We ran r²SCAN on In vacancy with 2 added H atoms near the amorphous Al2O3/amorphous In3GaZn2O8 interface (2.3 Å into the amorphous In3GaZn2O8 from interface 1) (remark: one site in one model; a metastable level in HSE06; the glass itself may hold the carrier; the same calculation in HSE06 missed its lab check) and found that its transition level above valence band of amorphous In3GaZn2O8 (+1/0) is 1.15 eV and its transition level above valence band of amorphous In3GaZn2O8 (0/-1) is 0.24 eV.

We ran HISS on near-interfacial V_O in an amorphous HfO2/In3GaZn2O8 bilayer, both layers amorphous (2.5 Å into the amorphous In3GaZn2O8 from interface 1, at a site bonded to 3 In + 1 Zn) (remark: one site in one model; a metastable level in HSE06; the glass itself may hold the carrier; the same calculation in HSE06 missed its lab check) and found that its transition level above valence band of amorphous In3GaZn2O8 (+1/0) is 2.69 eV.